{"formula": "initially bare cubic TaN(100), then modified (added Cl: 2.6 per nm²)", "case": "recoil ejection of Cl from the surface, outward normal impulse on an outermost chlorine atom bound to 1 surface tantalum atom, recoil energy 4.657 eV, one trajectory in a 0.77 nm² simulation cell at 0 K", "xc": "r2SCAN molecular dynamics", "remark": "the fragment may still share charge with the slab where its flight was stopped", "attractive force drawing Cl back to the surface after 10.4 fs [eV/Å]": 2.12, "attractive force drawing Cl back to the surface after 22.91 fs [eV/Å]": 1.85, "attractive force drawing Cl back to the surface after 37.71 fs [eV/Å]": 1.22, "attractive force drawing Cl back to the surface after 51.62 fs [eV/Å]": 0.77, "attractive force drawing Cl back to the surface after 71.27 fs [eV/Å]": 0.43}
{"formula": "HCl-modified H-Si(110) (originally one H on each top Si, 0.8 HCl/nm² added)", "case": "recoil ejection of Cl from the surface, outward normal impulse on the chlorine atom, bound to 1 surface silicon atom and recessed 0.85 Å from the highest atom, recoil energy 5.128 eV, one trajectory in a 1.25 nm² cell at 0 K", "xc": "r2SCAN molecular dynamics", "attractive force drawing Cl back to the surface after 10.04 fs [eV/Å]": 2.27, "attractive force drawing Cl back to the surface after 21.86 fs [eV/Å]": 2.17, "attractive force drawing Cl back to the surface after 35.03 fs [eV/Å]": 1.80, "attractive force drawing Cl back to the surface after 50.43 fs [eV/Å]": 1.42, "attractive force drawing Cl back to the surface after 72.43 fs [eV/Å]": 0.69, "attractive force drawing Cl back to the surface after 96.63 fs [eV/Å]": 0.31}
{"formula": "rearranged form of amorphous SiO2 with OH, then modified (OH replaced by Cl: 0.7 per nm²)", "case": "recoil ejection of Cl from the surface, kick along the outward normal to the Cl atom, which has 1 Cl-Si bond to the surface and lies 0.81 Å below the highest atom, 1.45 nm² cell at 0 K, one trajectory after a recoil of 6.207 eV", "xc": "r2SCAN molecular dynamics", "remark": "a learned potential made the glass", "attractive force drawing Cl back to the surface after 10.3 fs [eV/Å]": 3.16, "attractive force drawing Cl back to the surface after 19.3 fs [eV/Å]": 3.12, "attractive force drawing Cl back to the surface after 32.8 fs [eV/Å]": 2.61, "attractive force drawing Cl back to the surface after 49.3 fs [eV/Å]": 1.43, "attractive force drawing Cl back to the surface after 73.3 fs [eV/Å]": 0.68, "attractive force drawing Cl back to the surface after 104.8 fs [eV/Å]": 0.26}